Computed values

InGaZnO4 with an amorphous structure, O atom (neighbours Ga at 2.04 Å (which has 5 O), In at 2.05 Å (5 O), In at 2.18 Å (6 O); 2.61 Å from the defect) at interstitial H (charge -1; as H on metal; nearest metals Zn at 1.7 Å, Zn at 1.7 Å, In at 2.6 Å, Ga at 3.3 Å and Zn at 3.3 Å) / r2SCAN ΔSCF (remark: not checked against measurements; a learned potential made the glass; usually not the lowest form at this charge; without the cell's charged background, about 0.2 eV higher per unit of positive charge) / O 1s binding energy relative to the average for oxygen in the defect-free film: -0.80 eV